Q: What does LAK ΔSCF on r2SCAN geometries give for the nearest metal to an H on metal at interstitial H (charge -1) in amorphous mixed oxide of indium, gallium and zinc in the atomic proportions 1:4:1 (remark: not checked against measurements; a learned potential made the glass; some sites include a lasting rearrangement of the glass; most sites probably have a lower form)?
A: The Ga 2p binding energy shift scatter (1σ, 6 sites where the selected atom is Ga) is 0.18 eV.